First-principles data

When CrMo4O15 (space group P1) is calculated with r²SCAN+rVV10, the bulk modulus is 43 GPa. When Fe2AlVO6 (space group R3) is calculated with r²SCAN+U, the bulk modulus is 227 GPa. We ran DFT (r2SCAN) on Lu3Be2Si3 (space group Cmcm) and found that its bulk modulus is 96 GPa. We ran r²SCAN+U on Mg3V2O5 (space group C2/m) and found that its bulk modulus is 174 GPa.